First-principles data

r²SCAN run on amorphous Ga-Zn oxide (Ga:Zn = 2:1), Zn atom (bonded to 5 O; to 6 O without the defect; 3.83 Å from the defect) at an O vacancy (charge 0; the missing O was bonded to 2 Ga and 2 Zn; nearest metals Zn at 2.1 Å, Ga at 2.2 Å, Ga at 2.2 Å, Zn at 2.3 Å and Ga at 3.5 Å) (remark: such values missed their lab check; a learned potential made the glass) finished: ⁶⁷Zn quadrupole coupling C_Q (eQV_zz/h) = 19.5 MHz, electric field gradient asymmetry parameter = 0.24
r²SCAN run on a-Ga-Zn-O (cation ratio Ga:Zn = 1:2), Zn atom (bonded to 4 O; to 5 O without the defect; 3.40 Å from the defect) at an O vacancy holding one H (charge -1; as H on metal; the missing O was bonded to 1 Ga and 3 Zn; nearest metals Zn at 1.8 Å, Zn at 1.9 Å, Ga at 2.3 Å, Zn at 2.4 Å and Zn at 3.3 Å) (remark: such values missed their lab check; a learned potential made the glass; metals trap two of the electrons, and in HSE06 such forms are almost never as stable as charge +1; includes a lasting rearrangement of the glass; the sign means little, as η is near 1) finished: ⁶⁷Zn quadrupole coupling C_Q (eQV_zz/h) = -26.1 MHz, electric field gradient asymmetry parameter = 0.99
r²SCAN run on a-In-Zn-O (cation ratio In:Zn = 1:3), Zn atom (bonded to 4 O; 3.31 Å from the defect) at an O vacancy holding one H (charge +1; as H on metal; the missing O was bonded to 1 In and 3 Zn; nearest metals Zn at 1.8 Å, Zn at 2.0 Å, In at 2.4 Å, Zn at 2.5 Å and Zn at 3.0 Å) (remark: such values missed their lab check; a learned potential made the glass) finished: ⁶⁷Zn quadrupole coupling C_Q (eQV_zz/h) = 17.5 MHz, electric field gradient asymmetry parameter = 0.40
HSE06 on r2SCAN geometries run on a-In-Zn-O (cation ratio In:Zn = 1:5), Zn atom (bonded to 4 O; 3.32 Å from the defect) at interstitial H (charge -1; as H on metal; nearest metals Zn at 1.6 Å, Zn at 1.7 Å, Zn at 2.4 Å, Zn at 2.5 Å and In at 3.1 Å) (remark: such values missed their lab check; a learned potential made the glass; usually not the lowest form at this charge; the sign means little, as η is near 1) finished: ⁶⁷Zn quadrupole coupling C_Q (eQV_zz/h) = 26.0 MHz
LAK on r2SCAN geometries run on amorphous In-Zn oxide (In:Zn = 1:1), Zn atom (bonded to 4 O; 3.63 Å from the defect) at an O vacancy holding one H (charge +1; as H on metal; the missing O was bonded to 1 In and 2 Zn; nearest metals Zn at 1.7 Å, Zn at 1.9 Å, In at 2.2 Å, Zn at 3.3 Å and Zn at 3.5 Å) (remark: such values missed their lab check; a learned potential made the glass) finished: ⁶⁷Zn quadrupole coupling C_Q (eQV_zz/h) = -15.2 MHz
r2SCAN with semicore states run on a-Ga-Zn-O (cation ratio Ga:Zn = 1:5), Zn atom (bonded to 5 O at 1.93 to 2.27 Å), defect-free quenched configuration #6 (remark: such values missed their lab check; a learned potential made the glass) finished: ⁶⁷Zn quadrupole coupling C_Q (eQV_zz/h) = -25.5 MHz
LAK on r2SCAN geometries run on amorphous In-Ga-Zn oxide (In:Ga:Zn = 1:1:2), Zn atom (bonded to 4 O; 3.72 Å from the defect) at an O vacancy (charge +2; the missing O was bonded to 1 Ga and 3 Zn; nearest metals Zn at 2.2 Å, Zn at 2.3 Å, Zn at 2.3 Å, Ga at 2.7 Å and Zn at 3.2 Å) (remark: such values missed their lab check; a learned potential made the glass) finished: ⁶⁷Zn quadrupole coupling C_Q (eQV_zz/h) = 12.4 MHz
r²SCAN run on a-In-Zn-O (cation ratio In:Zn = 1:2), Zn atom (bonded to 4 O; 3.85 Å from the defect) at interstitial H (charge -1; as a hydroxyl; nearest metals In at 2.5 Å, In at 2.6 Å, In at 2.8 Å, In at 2.9 Å and In at 3.3 Å) (remark: such values missed their lab check; a learned potential made the glass; metals trap two of the electrons, and in HSE06 such forms are almost never as stable as charge +1; includes a lasting rearrangement of the glass) finished: ⁶⁷Zn quadrupole coupling C_Q (eQV_zz/h) = 23.2 MHz, electric field gradient asymmetry parameter = 0.17
HSE06 on r2SCAN geometries run on a-InGaZnO (In:Ga:Zn = 2:1:3), Zn atom (bonded to 4 O; 3.94 Å from the defect) at interstitial H (charge -1; as H on metal; nearest metals Zn at 1.7 Å, Zn at 1.8 Å, Zn at 1.9 Å, Ga at 3.5 Å and In at 3.5 Å) (remark: such values missed their lab check; a learned potential made the glass; usually not the lowest form at this charge; includes a lasting rearrangement of the glass) finished: ⁶⁷Zn quadrupole coupling C_Q (eQV_zz/h) = -21.6 MHz
HSE06 on r2SCAN geometries run on a-Ga-Zn-O (cation ratio Ga:Zn = 5:1), Zn atom (with a share of the trapped electrons; neighbours O at 1.93, 2.00 and 2.12 Å; nearest metal Ga at 2.58 Å; 1.67 Å from the defect) at an O vacancy with one H 2.4 Å away (charge -1; as H on metal; the missing O was bonded to 2 Ga and 1 Zn; the metals nearest to the vacant site are Ga at 1.5 Å, Zn at 1.7 Å, Ga at 2.1 Å, Ga at 2.6 Å and Ga at 2.9 Å) (remark: such values missed their lab check; a learned potential made the glass; metals trap two of the electrons; the sign means little, as η is near 1) finished: ⁶⁷Zn quadrupole coupling C_Q (eQV_zz/h) = -13.5 MHz, electric field gradient asymmetry parameter = 0.98
HSE06 on r2SCAN geometries run on a-Ga-Zn-O (cation ratio Ga:Zn = 1:1), Zn atom (bonded to 5 O; 2.01 Å from the defect) at an O vacancy (charge +2; the missing O was bonded to 2 Ga and 1 Zn; nearest metals Zn at 2.0 Å, Ga at 2.2 Å, Ga at 2.9 Å, Zn at 3.3 Å and Ga at 3.5 Å) (remark: such values missed their lab check; a learned potential made the glass) finished: ⁶⁷Zn quadrupole coupling C_Q (eQV_zz/h) = -16.1 MHz
HSE06 on r2SCAN geometries run on a-In-Zn-O (cation ratio In:Zn = 2:1), Zn atom (bonded to 4 O; 3.43 Å from the defect) at interstitial H (charge -1; as H on metal; nearest metals Zn at 1.7 Å, In at 1.9 Å, Zn at 2.8 Å, Zn at 3.0 Å and Zn at 3.4 Å) (remark: such values missed their lab check; a learned potential made the glass; usually not the lowest form at this charge; includes a lasting rearrangement of the glass) finished: ⁶⁷Zn quadrupole coupling C_Q (eQV_zz/h) = 14.1 MHz
r²SCAN run on a-InGaZnO4 (cooling rate 3 K/ps), Zn atom (bonded to 4 O; 3.24 Å from the defect) at an O vacancy holding one H (charge -1; as H on metal; the missing O was bonded to 3 Ga; nearest metals Ga at 1.7 Å, Ga at 2.0 Å, Ga at 2.2 Å, Ga at 3.0 Å and Zn at 3.3 Å) (remark: such values missed their lab check; a learned potential made the glass; metals trap two of the electrons, and in HSE06 such forms are almost never as stable as charge +1) finished: ⁶⁷Zn quadrupole coupling C_Q (eQV_zz/h) = 14.9 MHz, electric field gradient asymmetry parameter = 0.62
r2SCAN with semicore states run on a-InGaZnO (In:Ga:Zn = 1:3:6), Zn atom (bonded to 4 O at 1.89 to 2.10 Å) (the lower in coupling of 2 such), defect-free quenched configuration #8 (remark: such values missed their lab check; a learned potential made the glass) finished: ⁶⁷Zn quadrupole coupling C_Q (eQV_zz/h) = -18.4 MHz
r²SCAN run on a-InGaZnO (In:Ga:Zn = 5:1:6), Zn atom (bonded to 4 O and 1 H; to 4 O without the defect; 1.79 Å from the defect) at interstitial H (charge -1; as H on metal; nearest metals Zn at 1.7 Å, Zn at 1.8 Å, Zn at 2.9 Å, Zn at 2.9 Å and In at 3.1 Å) (remark: such values missed their lab check; a learned potential made the glass; usually not the lowest form at this charge) finished: ⁶⁷Zn quadrupole coupling C_Q (eQV_zz/h) = 17.7 MHz, electric field gradient asymmetry parameter = 0.84